{"formula": "sapphire (alumina)", "case": "Ru-for-Al substitution, charge state -2, total spin 1/2, approximate point group C1", "xc": "PBEsol on HSE06 geometries", "remark": "this charge is never the stable one", "spin population summed over all Al atoms [electrons]": 0.03, "spin population summed over all O atoms [electrons]": 0.24, "spin population summed over all Ru atoms [electrons]": 0.73}